Computed values

Calculations on a neutral Zn vacancy (site 1 of 2) in SnZnO2 (P-1) (32-atom cell, from the pure elements) with DFT (r2SCAN) yield a defect formation enthalpy ΔH_f of 2.19 eV. With DFT (PBEsol), we obtain for a neutral vacant Li site (Va_{Li}) (site 2 of 3) in Li7NbO6 (R3) (supercell size: 28 atoms, reference: pure elements) a defect formation enthalpy ΔH_f of 3.83 eV. Calculations on a neutral vacant Pd site (Va_{Pd}) in PtPd (P-6m2) (36-atom simulation cell, Pt-rich chemical potentials) with DFT (PBEsol) yield a defect formation enthalpy ΔH_f of 0.99 eV. Calculations on a neutral Mg vacancy (site 3 of 3) in CaMg6Cu6 (C2/m) (26-atom cell, from the pure elements) with SG4 (remark: doubtful: it includes the strain energy of another functional's geometry) yield a defect formation enthalpy ΔH_f of 1.16 eV. Calculations on a neutral vacant S site (Va_{S}) in Mn2GeS4 (Fd-3m) (supercell size: 28 atoms, reference: pure elements) with hybrid DFT (HSE06) (remark: doubtful: it includes the strain energy of another functional's geometry) yield a defect formation enthalpy ΔH_f of 1.28 eV. Calculations on a neutral O self-interstitial (O_{i}) in HfTi2O6 (Cm) (supercell size: 36 atoms, reference: pure elements) with DFT (PBEsol) yield a defect formation enthalpy ΔH_f of 1.40 eV. With DFT (r2SCAN), we obtain for a neutral vacant La site (Va_{La}) in LaPd5Al2 (I4/mmm) (supercell size: 32 atoms, reference: pure elements) a defect formation enthalpy ΔH_f of 4.12 eV. With DFT (r2SCAN), we obtain for a neutral vacant N site (Va_{N}) (site 2 of 6) in Cr3HfTi2N6 (P3m1) (supercell size: 48 atoms, reference: pure elements) a defect formation enthalpy ΔH_f of 3.10 eV. With DFT-LDA, we obtain for a neutral vacant Ir site (Va_{Ir}) in ordered Hf0.5Zr0.5Ir2Zn (P4/mmm) (supercell size: 32 atoms, reference: pure elements) (remark: doubtful: it includes the strain energy of another functional's geometry) a defect formation enthalpy ΔH_f of 1.78 eV. With DFT (r2SCAN), we obtain for a neutral vacant O site (Va_{O}) (next to 1 Ta and 1 Ti) in Sr4TaTi3O12 (Im-3m) (supercell size: 40 atoms, reference: pure elements) a defect formation enthalpy ΔH_f of 6.68 eV. Calculations on a neutral vacant H site (Va_{H}) (site 2 of 2) in Na5H4F (R-3m) (supercell size: 40 atoms, reference: pure elements) with DFT (r2SCAN) yield a defect formation enthalpy ΔH_f of 1.31 eV. Calculations on a neutral vacant Ag site (Va_{Ag}) in Ba2AgB2O6 (C2/m) (supercell size: 66 atoms, reference: pure elements) with DFT (PBEsol) yield a defect formation enthalpy ΔH_f of 0.64 eV.